Calculated properties

Task: estimate the transition-state theory on rev-vdW-DF2 on r2SCAN+rVV10 geometries result for one triplet O2 molecule in vitreous ZrSiO$_4$ (remark: not checked against measurements; a learned potential made the glass; the search can miss sites where the gas takes an electron or reacts; uncertain by an order of magnitude or more; a real film may be far more permeable; in some cells a lower path may be missing).
Answer: log₁₀[P/(mol m⁻¹ s⁻¹ Pa⁻¹)] for the dilute gas at 25 °C, 5-cell median -52.1, log₁₀[P/(mol m⁻¹ s⁻¹ Pa⁻¹)] for the dilute gas at 200 °C, 5-cell median -38.7, log₁₀[P/(mol m⁻¹ s⁻¹ Pa⁻¹)] for the dilute gas at 400 °C, 5-cell median -31.9 and log₁₀[P/(mol m⁻¹ s⁻¹ Pa⁻¹)] for the dilute gas at 900 °C, 5-cell median -24.8

Task: estimate the RPBE//rev-vdW-DF2 result for SiH$_3$CH$_3$ adsorbed on the Si-terminated (10-12) face of NbSi$_2$ after preadsorption of 3.9 N(CH$_3$)$_2$ species per nm² (1.53 nm² cell) (remark: the same calculation in rev-vdW-DF2 missed its lab check on clean surfaces; an adsorbed state may be short-lived).
Answer: energy of adsorption (negative = exothermic) 0.23 eV

Task: estimate the LDA result for perovskite-type SrTiO$_3$ in which lead replaces 6 of the strontium atoms in 8 formula units (one quasi-random cell, stress-free, space group P4mm, pseudocubic axes a ≤ b ≤ c, single domain at 0 K and fixed strain) (remark: the same calculation in r2SCAN+rVV10 missed its lab check; the cell is polar, so this may be a frozen ferroelectric's response; omits the quantum motion that keeps real SrTiO3 non-polar).
Answer: mean static dielectric constant ε$_0$ 195, a-axis static dielectric constant 272, b-axis static dielectric constant 272 and static permittivity ε$_c$ 40.2

Task: estimate the HSE06 ΔSCF on r2SCAN geometries result for a Zn atom (neighbours O at 1.82, 1.84 and 1.97 Å; nearest metal Zn at 2.75 Å; 2.13 Å from the defect) at an O vacancy (charge +2; the missing O was bonded to 2 Ga and 2 Zn; nearest metals Zn at 2.1 Å, Ga at 2.5 Å, Ga at 2.6 Å, Ga at 2.6 Å and Zn at 2.7 Å) in amorphous gallium zinc oxide with an atomic Ga:Zn ratio of 1:2 (remark: not checked against measurements; a learned potential made the glass; without the cell's charged background, about 0.2 eV higher per unit of positive charge).
Answer: Zn 2p binding energy relative to the average for zinc in the defect-free film 0.12 eV

Task: estimate the transition-state theory on ωB97M-V//r2SCAN+rVV10 result for the reaction PH3(g) → PH2* + H* (dissociative adsorption; PH2 goes to the In atom and H to the As atom) at two bonded surface atoms (bare In and bare As) on clean InAs (110) facet (1.57 nm² cell) (remark: r2SCAN+rVV10 missed its lab check on barriers).
Answer: common logarithm of the barrier-crossing frequency per free site, in s⁻¹, from the gas at 1 Torr and 400 °C -4.7, common logarithm of the barrier-crossing frequency per free site, in s⁻¹, from the gas at 1 Torr and 550 °C -3.3, common logarithm of the barrier-crossing frequency per free site, in s⁻¹, from the gas at 1 Torr and 700 °C -2.3, common logarithm of the rate constant in s⁻¹ for the adsorbed reactant to cross the barrier at 400 °C 0.3, common logarithm of the rate constant in s⁻¹ for the adsorbed reactant to cross the barrier at 550 °C 2.5 and common logarithm of the rate constant in s⁻¹ for the adsorbed reactant to cross the barrier at 700 °C 4.0

Q: What does rev-vdW-DF2 on r2SCAN+rVV10 geometries give for one C atom on free-standing graphene with a single C vacancy whose 3 rim atoms are replaced by N (where it lands)?
A: The total magnetization is 0.69 μB.

Q: What does r2SCAN give for N substituting for O neighboring La substituting for Hf in HfO$_4$Zr (#7) (polar orthorhombic phase, Hf and Zr in alternate (001) planes, charge 0, on the O site with 2 Hf at 2.12 to 2.24 Å and 2 Zr at 2.15 to 2.26 Å) (remark: such values missed their lab check, which had only other elements; the frozen core may make Hf's shifts 10 to 20% too large)?
A: The Hf 4f E$_B$(defective) − E$_B$(pristine) in the initial-state picture for an atom 2.6 Å from the defect centre is -0.24 eV.

Task: estimate the LAK with a full core hole on r2SCAN geometries result for an O atom (of a hydroxyl; neighbours Ga at 1.86 Å (which has 4 O), Zn at 2.02 Å (4 O); H at 0.986 Å; 0.99 Å from the defect) at interstitial H (charge +1; as a hydroxyl; nearest metals Ga at 2.3 Å, Ga at 2.3 Å, Zn at 2.4 Å, Ga at 2.7 Å and Zn at 3.0 Å) in amorphous gallium zinc oxide with an atomic Ga:Zn ratio of 1:1 (remark: such values missed their lab check; a learned potential made the glass; includes a lasting rearrangement of the glass).
Answer: O K-edge NEXAFS onset shift referenced to the same atom without the defect 1.24 eV and change in oxygen K-edge X-ray absorption centroid energy from that of the same atom without the defect 0.86 eV

Task: estimate the r2SCAN+rVV10 result for the etch step (*O)SiF3 + H2O(g) → *OH + SiF3(OH)(g) (H2O breaking the last Si-O back bond; once the site has reacted with 1 HF) on F/SiO$_2$(0001) (α-quartz, F coverage 9.7 nm⁻²) (1.44 nm² cell).
Answer: vibrational zero-point correction to ΔE‡ with respect to the pre-reaction adsorption complex -0.06 eV, ZPE correction to the transition-state energy relative to the separated reactants 0.01 eV, change in zero-point energy upon adsorption, before reaction 0.07 eV and ZPE(separated products) − ZPE(separated reactants) 0.04 eV

Task: estimate the r2SCAN+rVV10 with HSE06 band edges result for Mg substituting for Bi in monoclinic BiSbTe$_3$ (#10) (an ordered alloy, with the pure elements as reservoirs) (remark: an unsure finite-size correction; not checked against measurements).
Answer: defect formation energy with E$_F$ halfway between the VBM and CBM -1.39 eV and q minimizing the formation energy E$_f$(q) at E$_F$ = E$_g$/2 above the VBM -1 e

Task: estimate the RPBE//r2SCAN+rVV10 result for the reaction P(SiH3)3(g) + Cl* → P(SiH3)2* + SiH3Cl(g) (exchange with a surface group; the two bonds swap partners) at a surface Si atom on Si(001)-2×1 with Cl termination (2.36 nm² cell) (remark: not checked against measurements).
Answer: E$_{ads}$ before reaction (negative = bound) 0.21 eV, ΔE$_{rxn}$ (separated reactants → separated products) 0.70 eV and reaction energy from isolated reactants to adsorbed products (before desorption) 2.25 eV

Task: estimate the transition-state theory with Eckart tunneling on ωB97M-V//ωB97X-D3(BJ) result for the gas-phase ligand exchange Hf(N(CH3)2)3Cp + Si2H6 → HfH(N(CH3)2)2Cp + CH3N(CH3)SiH2SiH3 (remark: not checked against measurements).
Answer: base-10 logarithm of the high-pressure-limit probability of reaction per collision at 100 °C -10.8, base-10 logarithm of the high-pressure-limit probability of reaction per collision at 200 °C -10.0, base-10 logarithm of the high-pressure-limit probability of reaction per collision at 300 °C -9.4 and base-10 logarithm of the high-pressure-limit probability of reaction per collision at 400 °C -9.0

Q: What does PBEsol on HSE06 geometries give for the N vacancy neighboring Li substituting for Ga in wurtzite GaN (#186) (charge 0, spin 1/2, about Cs symmetry, nucleus: Ga with 4 N at 1.93 to 1.98 Å, 3.09 Å from the atom with the most spin, mean of 2 alike) (remark: this charge is never the stable one; rough, as it's sensitive to the k-mesh; the isotropic part lacks core polarization)?
A: The ⁶⁹Ga isotropic hyperfine coupling is 36.3 MHz and the Ga-69 dipolar hyperfine constant A$_{dip}$ (A∥ = A$_{iso}$ + 2A_dip) is 2.22 MHz.

Q: What does PBEsol + harmonic transition-state theory on rescaled r2SCAN geometries and vibrations give for He$_{i}$ migration in cubic NW (#221) (remark: not checked against measurements; one saddle of the network is mostly a move of host atoms, with an assumed prefactor; a lower path may have been missed)?
A: The log₁₀[D(100 °C)/(m² s⁻¹)] is -75.9, the log₁₀[D(400 °C)/(m² s⁻¹)] is -44.6, the log₁₀[D(800 °C)/(m² s⁻¹)] is -30.0, the activation energy for diffusion from the Arrhenius slope at 400 °C is 5.21 eV and the log₁₀ of the diffusivity prefactor in m²/s at 400 °C is -5.5.

Task: estimate the r2SCAN+rVV10 result for a neutral Te atom on Si's site in clean Si(001)-2×1, strained by −3.0% in its plane (2.22 nm² cell).
Answer: ⟨d(Te–host)⟩ for Te in atomic layer 2 2.62 Å, mean tellurium–host bond length in the third atomic layer between the dimer rows 2.64 Å, average Te bond length to host neighbours, layer 4 (between dimer rows) 2.63 Å, mean Te-host bond distance (Te in the 6th atomic layer) 2.59 Å and average length of the Te–host bonds in the ninth atomic layer 2.60 Å

Task: estimate the LAK ΔSCF on r2SCAN geometries result for a Ga atom (neighbours O at 1.80, 1.84 and 1.91 Å; H at 1.60 Å; nearest metal Zn at 2.72 Å; 1.6 Å from the defect) at an O vacancy holding two H (charge 0; as two H on metals; the missing O was bonded to 2 Ga and 1 Zn; nearest metals Ga at 1.8 Å, Ga at 1.9 Å, Zn at 2.5 Å, Ga at 2.6 Å and Zn at 3.2 Å) in amorphous indium gallium zinc oxide with an atomic ratio of In:Ga:Zn = 1:3:6 (remark: not checked against measurements; a learned potential made the glass).
Answer: Ga 2p binding energy relative to the average for gallium in the defect-free film 0.45 eV

Task: estimate the RPBE//rev-vdW-DF2 result for O$_2$* dissociation to 2 O* on Cp/Rh(211) at 1.7 Cp/nm² (1.78 nm² cell) (remark: the search may have missed a lower arrangement of the layer).
Answer: reverse activation energy relative to the separately adsorbed products 2.59 eV

Q: What does r2SCAN on HSE06 geometries give for Cr at an interstitial site in zinc-blende GeSi (an ordered alloy, charge +1, spin 5/2, about Td symmetry, nucleus: Si with 4 Ge at 2.40 Å, 6.07 Å from the atom with the most spin, mean of 12 alike)?
A: The Voronoi spin population of the atom is 0.006 electrons.

Task: estimate the r2SCAN on HSE06 geometries result for Sr substituting for Hf in o-HfO$_2$ (#29) (charge -1, spin 1/2, about C1 symmetry, nucleus: Hf with 7 O at 2.02 to 2.27 Å, 4.0 Å from the atom with the most spin) (remark: this charge is never the stable one; the electron may be partly the host's own; the isotropic part lacks core polarization).
Answer: ¹⁷⁷Hf isotropic hyperfine parameter a$_{iso}$ 14.6 MHz and ¹⁷⁷Hf dipolar HFC A$_{dip}$ (A∥ = A$_{iso}$ + 2A_dip) 4.99 MHz

Q: What does HSE06 (partly with r2SCAN force constants) + T-matrix and Boltzmann transport give for K substituting for Si in beta-N$_4$Si$_3$ (#176) (charge -3, K relaxed off the site, like an interstitial beside a vacancy, no free-carrier scattering, 1e20 defects/cm³) (remark: the same calculation in r2SCAN missed its lab check on dopants that give free carriers; the defect's scattering is probably a little low; this method makes the pure crystal's conductivity far too high; rough, as a distortion around the defect is nearly unstable)?
A: The phonon thermal conductivity normal to the c-axis at 300 K is 63.0 W/m-K and the c-axis lattice thermal conductivity κ$_L$ at 300 K is 104 W/m-K.

Task: estimate the r2SCAN+rVV10 result for the reaction H2S(g) → S(surface) + H2(g) on S adsorbed on clean Cu(100), coverage 7.9 nm⁻² (1.01 nm² cell) (remark: this method missed its lab check).
Answer: mean reaction energy between zero coverage and this coverage -1.46 eV

Q: What does r2SCAN give for an extra Ti atom in amorphous Si3N4 (mean over cells' lowest sites) (remark: not checked against measurements; a learned potential made the glass; the guest binds to a flaw of the glass in some cells; inside a band)?
A: The transition level (4+/3+) above E$_v$ is -0.39 eV.

Q: What does HSE06 give for N at an interstitial site in monoclinic O$_2$Zr (#14) (net spin 1 μB at charge 0 and 0 μB at charge -1, in a metastable form at charge 0) (remark: one charge is never the lowest (negative U); the host also self-traps holes; such barriers missed their lab check, and real ones can be far lower)?
A: The classical h⁺ capture barrier (CCD curve crossing, q$_{initial}$ = -1) is 0.24 eV and the E$_b$ (Marcus), hole capture, q = -1 is 0.15 eV.

Task: estimate the PBEsol result for diffusion of the pair of substitutional B and a vacancy on Si sites along the (131) twin boundary in C54 TiSi2 (with a the shortest axis and c the longest) (remark: not checked against measurements).
Answer: segregation energy of the defect from the TiSi$_2$ lattice interior (negative = trapped at the boundary) -1.69 eV

Task: estimate the optB88-vdW//rev-vdW-DF2 result for the splitting of Mo(PF$_3$)$_6$* into Mo(PF$_3$)$_5$* and PF$_3$* on the Mo$_5$Si$_3$(110) surface with silicon as the outermost layer (remark: this method puts whole depositions too far uphill).
Answer: reaction energy with each species adsorbed separately -0.80 eV

Task: estimate the HSE06 at r2SCAN's lattice result for Si substituting for Al neighboring Mg substituting for Al in rhombohedral perovskite AlLaO$_3$ (charge 0, C1 symmetry, local vibrational mode: the only one, mostly of atoms other than the defect's Si) (remark: its lab check passed, but had no case like this; may lie within the host's longitudinal optical band).
Answer: harm. freq. 782 1/cm

Q: What does TASK on r2SCAN+rVV10 geometries give for an MFM capacitor at V = 0 (film: Pca21 ZrO$_2$ (001), both electrodes: Al (111)) (8 cation planes thick, fcc Al strained to fit the film, abrupt single-domain model, polarization counted from cubic fluorite) (remark: the same calculation in r2SCAN+rVV10 missed its lab check; the electrode is strained by up to 6.5%; includes any change in the interface's bonding)?
A: The switching-induced shift of the electron injection barrier (P away from minus toward the electrode) is -0.30 eV.

Task: estimate the r2SCAN+rVV10//rev-vdW-DF2 result for ZrBr$_2$* on Al-terminated D0₂₃ (tI16) ZrAl$_3$(110) (remark: the same calculation in rev-vdW-DF2 missed its lab check).
Answer: formation energy E$_f$ with respect to solid zirconium and gaseous HBr and H$_2$ -4.45 eV

Q: What does optB88-vdW//rev-vdW-DF2 give for the step in which adsorbed CH$_2$CHCH(CH$_2$)O and adsorbed O react to give adsorbed CH$_2$CCH(CH$_2$)O and adsorbed OH on Ir(100) (remark: not checked against measurements)?
A: The reaction energy with each species adsorbed separately is -0.05 eV.

Q: What does r2SCAN ΔSCF give for an O atom (bonded to 2 Ti at 2.14 to 2.33 Å and 3 Zr at 2.22 to 2.37 Å; 2.4 Å from the defect's centre; 1.5 Å outside the electrode's outer plane that the polarization points towards) at a Ti vacancy (in the electrode's outer plane that the polarization points towards) in a stack of orthorhombic Hf0.5Zr0.5O2 between TiN(111) electrodes (remark: atoms' shifts narrowly missed their lab check; one small model of the interface; atoms move off their sites; the stack's own moments are left out)?
A: The O 1s chemical shift relative to the same atom in the absence of the defect is 0.00 eV.

Q: What does LAK on r2SCAN geometries give for an O atom (bonded to 1 In and 2 Ga at 1.87 to 2.19 Å) in amorphous indium gallium zinc oxide with an atomic ratio of In:Ga:Zn = 1:2:1 (defect-free, quenched sample 5) (remark: such values missed their lab check; a learned potential made the glass)?
A: The ¹⁷O QCC (C_Q) is 5.37 MHz.

Q: What does r2SCAN+rVV10 give for Hf$_{0.5}$Zr$_{0.5}$O$_2$:Ti (12.5 cat%) in the monoclinic P21/c phase (clamped to the polar phase's (001) plane at -2% biaxial strain, in its own lowest orientation, one quasi-random Hf14Zr14Ti4O64 cell)?
A: The mean BEC of Ti is 5.19 e, the mean BEC of Hf is 5.25 e, the mean BEC of Zr is 5.32 e and the mean BEC of O is -2.64 e.